Simulation summary

Al2Cu6CoRu3 in No. 8; hybrid DFT (HSE06) (remark: doubtful: it includes the strain energy of another functional's geometry); formation energy per atom -0.1 eV/atom
KReBr6 in R-3, -1% biaxial strain in the (0001) plane; OFR2; magnetic moment 0.2 μB per atom
ordered Sn0.5Ge0.5 in No. 12, -3.6% biaxial strain in the (010) plane, other dimensions held; DFT (PBEsol); density of states within about 0.2 eV of the Fermi energy 0.387 states/eV per atom; ΔE vs. the undeformed cell 35.01 meV per atom; ⟨σ∥⟩ (tension positive) -7.636 GPa
Rh3CuAl4 in P4/mmm; hybrid DFT (HSE06); bulk modulus B0 187 GPa
palmierite-type Mo2PbK2O8; OFR2; hole conductivity effective mass (directional harmonic mean) 1.035 m₀
Co8AgNiPt2 in No. 10, +2% uniaxial strain along [010], other dimensions held; HISS; theoretical energy band gap 0.0 eV
Pb4Fe3Mn in No. 146; DFT (r2SCAN); density of states within about 0.2 eV of the Fermi energy 0.649 states/eV per atom; spin polarisation near the Fermi level -38.57 %; maximum local spin moment 3.804 μ_B
MnO4 in No. 10, spins alternating (100) planes; TM; theoretical energy band gap 0.0 eV
Sn2Nb in No. 70; DFT (r2SCAN); formation energy per atom -0.1 eV/atom
Al7P4As3 in R3m; DFT (PBEsol); atomic volume 21 Å³/atom
Ag5Cu2 in I4/mmm; DFT (r2SCAN); a 2.879 angstrom; cell length c 26.37 angstrom; density 10.12 g/cm³; mean nearest-neighbour distance 2.705 angstrom
TiHf2O in No. 9; optB86b-vdW (remark: doubtful: it includes the strain energy of another functional's geometry); formation energy per atom -1.5 eV/atom
Al4Ni2PtHf in No. 160; hybrid DFT (HSE06); atomic volume 15 Å³/atom
HfZrIr2Co2Tl2 in P-4m2; DFT (r2SCAN); atomic volume 17 Å³/atom
carbon ditelluride (CTe2) in No. 136; evGW@r²SCAN; theoretical min. direct gap 3.124 eV
BaP2O4H4 in No. 68, +1% uniaxial strain along [001], other dimensions held; r²SCAN+D3(BJ); hole conductivity effective mass (directional harmonic mean) 1.527 m₀